Calculated properties

| compound | space group | functional | result |
|---|---|---|---|
| VMnFe | P3m1, trigonal | r2SCAN | mean V Bader volume 10.9 Å3; mean Mn Bader volume 13.3 Å3; mean Fe Bader volume 13.3 Å3 |
| Cu4Zn4Ga | I4/mmm | r2SCAN | mean Cu Bader volume 12.6 Å3; mean Zn Bader volume 12.6 Å3; mean Ga Bader volume 14.5 Å3 |